We ran transition-state theory on r2SCAN+rVV10 on RuO4 adsorbed on a full inhibitor layer of benzotriazole (bound by benzotriazole + OH* → C6H4N3* + H2O; 2.1 per nm²) on amorphous SiO₂ with 4.1 OH/nm² (1.45 nm² surface unit cell) (remark: not checked against measurements; one patch of a glass that a learned potential made; the slab has a lower form; with estimated vibrations) and found that its Arrhenius activation energy of molecular desorption at 250 °C is 0.53 eV, its log10 of the frequency factor for molecular desorption in s⁻¹ at 250 °C is 15.4, its common logarithm of k_des in s⁻¹ for the molecularly adsorbed species leaving intact at 150 °C is 9.1, its common logarithm of k_des in s⁻¹ for the molecularly adsorbed species leaving intact at 250 °C is 10.3 and its common logarithm of k_des in s⁻¹ for the molecularly adsorbed species leaving intact at 350 °C is 11.1.

When MoOF4 adsorbed on a full inhibitor layer of acetic acid (bound by AcOH + OH* → C2H3O2* + H2O; 5.4 per nm²), less one molecule per cell, on amorphous Al₂O₃ with 7.2 OH/nm² (1.11 nm² surface unit cell) is calculated with transition-state theory on rev-vdW-DF2//r2SCAN+rVV10 (remark: not checked against measurements; a better pose may have been missed; one patch of a glass that a learned potential made; the reference layer relaxed to a lower form; the slab has a lower form; with estimated vibrations), the Arrhenius activation energy of molecular desorption at 400 °C is 0.82 eV, the common logarithm of k_des in s⁻¹ for the molecularly adsorbed species leaving intact at 250 °C is 10.0, the common logarithm of k_des in s⁻¹ for the molecularly adsorbed species leaving intact at 400 °C is 11.8 and the common logarithm of k_des in s⁻¹ for the molecularly adsorbed species leaving intact at 550 °C is 12.9.

When CF3COOH adsorbed on amorphous HfO₂ with 6.7 OH/nm² (1.19 nm² surface unit cell) is calculated with transition-state theory on rev-vdW-DF2//r2SCAN+rVV10 (remark: not checked against measurements; one patch of a glass that a learned potential made), the Arrhenius activation energy of molecular desorption at 250 °C is 0.95 eV, the common logarithm of k_des in s⁻¹ for the molecularly adsorbed species leaving intact at 150 °C is 6.9, the common logarithm of k_des in s⁻¹ for the molecularly adsorbed species leaving intact at 250 °C is 9.1, the common logarithm of k_des in s⁻¹ for the molecularly adsorbed species leaving intact at 350 °C is 10.5 and the common logarithm of k_des in s⁻¹ for the molecularly adsorbed species leaving intact at 450 °C is 11.6.

We ran transition-state theory on r2SCAN+rVV10 on bis(ethylcyclopentadienyl)ruthenium adsorbed on a full inhibitor layer of CF3COOH (bound by CF3COOH → C2O2F3* + ½ H2; 5.6 per nm²) on bare TiN(100) surface (1.78 nm² surface unit cell) (remark: not checked against measurements; with estimated vibrations) and found that its Arrhenius activation energy of molecular desorption at 250 °C is 0.63 eV, its log10 of the frequency factor for molecular desorption in s⁻¹ at 250 °C is 18.2, its common logarithm of k_des in s⁻¹ for the molecularly adsorbed species leaving intact at 150 °C is 10.7 and its common logarithm of k_des in s⁻¹ for the molecularly adsorbed species leaving intact at 250 °C is 12.2.

We ran transition-state theory on optB88-vdW//r2SCAN+rVV10 on (dimethylamino)trimethylsilane adsorbed on clean ruthenium (0001) surface (1.01 nm² surface unit cell) (remark: not checked against measurements) and found that its Arrhenius activation energy of molecular desorption at 250 °C is 1.12 eV, its common logarithm of k_des in s⁻¹ for the molecularly adsorbed species leaving intact at 150 °C is 5.3, its common logarithm of k_des in s⁻¹ for the molecularly adsorbed species leaving intact at 250 °C is 7.9, its common logarithm of k_des in s⁻¹ for the molecularly adsorbed species leaving intact at 350 °C is 9.6 and its common logarithm of k_des in s⁻¹ for the molecularly adsorbed species leaving intact at 450 °C is 10.8.

We ran transition-state theory on r2SCAN+rVV10 on HfCl4 adsorbed on a full inhibitor layer of C6H6 (bound by C6H6 → C6H5* + ½ H2; 2.7 per nm²) on clean tungsten (110) surface (1.48 nm² surface unit cell) (remark: not checked against measurements; with estimated vibrations) and found that its Arrhenius activation energy of molecular desorption at 250 °C is 0.57 eV, its log10 of the frequency factor for molecular desorption in s⁻¹ at 250 °C is 17.8, its common logarithm of k_des in s⁻¹ for the molecularly adsorbed species leaving intact at 150 °C is 11.0 and its common logarithm of k_des in s⁻¹ for the molecularly adsorbed species leaving intact at 250 °C is 12.3.

When bis(ethylcyclopentadienyl)ruthenium adsorbed on a full inhibitor layer of butyltrihydroxysilane (bound by Si(nBu)(OH)3 + NH2* → SiC4H11O3* + NH3; 3.4 per nm²), less one molecule per cell, on non-crystalline Si₃N₄ with 4.3 surface NH₂ and 4.3 surface NH per square nanometer (1.16 nm² surface unit cell) is calculated with transition-state theory on rev-vdW-DF2//r2SCAN+rVV10 (remark: not checked against measurements; one patch of a glass that a learned potential made; the reference layer relaxed to a lower form; the slab has a lower form; with estimated vibrations), the Arrhenius activation energy of molecular desorption at 250 °C is 1.08 eV, the common logarithm of k_des in s⁻¹ for the molecularly adsorbed species leaving intact at 150 °C is 5.3, the common logarithm of k_des in s⁻¹ for the molecularly adsorbed species leaving intact at 250 °C is 7.8 and the common logarithm of k_des in s⁻¹ for the molecularly adsorbed species leaving intact at 350 °C is 9.5.

We ran transition-state theory on optB88-vdW//r2SCAN+rVV10 on (cyclopentadienyl)tris(dimethylamido)hafnium adsorbed on a full inhibitor layer of benzotriazole (bound by benzotriazole → C6H4N3* + ½ H2; 4.7 per nm²), less one molecule per cell, on clean copper (111) surface (1.48 nm² surface unit cell) (remark: not checked against measurements; with estimated vibrations) and found that its Arrhenius activation energy of molecular desorption at 250 °C is 0.94 eV, its common logarithm of k_des in s⁻¹ for the molecularly adsorbed species leaving intact at 150 °C is 7.9, its common logarithm of k_des in s⁻¹ for the molecularly adsorbed species leaving intact at 250 °C is 10.1 and its common logarithm of k_des in s⁻¹ for the molecularly adsorbed species leaving intact at 350 °C is 11.5.